DFT results

## Ag2CuTaS4 (silver copper tantalum sulfide) (No. 111)
r2SCAN meta-GGA results
net magnetic moment: 0.00 μB/atom

## Hf5Te4 (hafnium telluride) (No. 87)
r2SCAN meta-GGA results
net magnetic moment: 0.00 μB/atom

## Ca-In compound CaIn8 (No. 69)
r2SCAN meta-GGA results
net magnetic moment: 0.00 μB/atom

## SrZnSb2 (Pnma)
r2SCAN+rVV10 results
net magnetic moment: 0.00 μB/atom